antiperovskite Co3InN | r2SCAN | magnetisation μ0M: 0.69 T | P(EF): -51 %
O6 Pt1 Rh2 Zn1 in Cmmm, no. 65 | r2SCAN | magnetisation μ0M: 0.17 T | P(EF): -75 %
Cr2 O12 P3 in P21/c, no. 14 | r²SCAN+U | magnetisation μ0M: 0.18 T | P(EF): 100 %
Ca1 Np1 O6 Sr2 in P21/c, no. 14 | r2SCAN | magnetisation μ0M: 0.077 T
La2 Pt2 Sc1 in P4/mbm, no. 127 | r2SCAN | magnetisation μ0M: 0.025 T | P(EF): 2 %
Am2 Cr1 Ga6 in Fm-3m, no. 225 | r2SCAN | magnetisation μ0M: 0.67 T | P(EF): 25 %
Cl15 Ni1 Th6 in Im-3m, no. 229 | r²SCAN+rVV10 | magnetisation μ0M: 0.017 T | P(EF): 97 %
Cd1 Cu2 Mn1 S4 in I-42m, no. 121 | r2SCAN | magnetisation μ0M: 0.22 T | P(EF): 100 %
Na2PbPuCl8 in P2/m | r²SCAN+U | magnetisation μ0M: 0.13 T
As2 Ni9 Ta1 in P4/mmm, no. 123 | r2SCAN | magnetisation μ0M: 0.16 T | P(EF): 11 %
Ba2 In1 Mn1 Se5 in Cmc21, no. 36 | r²SCAN+rVV10 | magnetisation μ0M: 0.18 T | P(EF): 100 %
La2MnGa10 in I4/mmm | r2SCAN | magnetisation μ0M: 0.13 T | P(EF): -36 %
monoclinic europium(II) iodide | r²SCAN+rVV10 | magnetisation μ0M: 0.68 T
In1 O5 Sr2 Zn1 in Cmc21, no. 36 | r2SCAN | magnetisation μ0M: 0.095 T
Ga1 Ni6 Sc12 in Im-3, no. 204 | r2SCAN | magnetisation μ0M: 0.071 T | P(EF): -28 %
Ca3 Li2 N6 in Pmma, no. 51 | r2SCAN | magnetisation μ0M: 0.017 T | P(EF): 9 %
Fr1 Mo2 O6 in Fd-3m, no. 227 | r²SCAN+U | magnetisation μ0M: 0.084 T | P(EF): 100 %
Sn1 Y2 Zn3 in Fmmm, no. 69 | r2SCAN | magnetisation μ0M: 0.026 T | P(EF): -5 %
Ir1 Sc2 Y1 in Pnma, no. 62 | r2SCAN | magnetisation μ0M: 0.034 T | P(EF): -11 %
Cu3 Mn1 O12 Se4 in P-1, no. 2 | r²SCAN+U | magnetisation μ0M: 0.098 T
O6 Pa1 Tl2 W1 in Fm-3m, no. 225 | r2SCAN | magnetisation μ0M: 0.079 T | P(EF): 100 %
Na2SrGdF8 in I-4m2 | r2SCAN | magnetisation μ0M: 0.41 T | P(EF): 99 %
Mn6(P3O10)(P2O7)2 in P21/m | r²SCAN+U | magnetisation μ0M: 0.76 T | P(EF): 100 %
SrCa2RhIn in P4/mmm | r2SCAN | magnetisation μ0M: 0.062 T | P(EF): 16 %
Au2 Hf1 in I4/mmm, no. 139 | r2SCAN | magnetisation μ0M: 0.036 T | P(EF): 27 %
La4Ga3Si in Pmm2 | r2SCAN | magnetisation μ0M: 0.072 T | P(EF): 45 %
Cd1 Cl6 Np1 Tl1 in P-31c, no. 163 | r²SCAN+rVV10 | magnetisation μ0M: 0.17 T
Co5 Pd1 in Cmmm, no. 65 | r2SCAN | magnetisation μ0M: 1.63 T | P(EF): -70 %
F6 Ni1 Rh1 in R-3, no. 148 | r²SCAN+U | magnetisation μ0M: 0.37 T
Ag3TcI2F6 in P-1 | r2SCAN | magnetisation μ0M: 0.10 T | P(EF): 75 %
ScMn2Sn2 in I4/mmm | r2SCAN | magnetisation μ0M: 0.84 T | P(EF): -45 %
Hf2TiCu2Zn5 in P4/mbm | r2SCAN | magnetisation μ0M: 0.086 T | P(EF): -1 %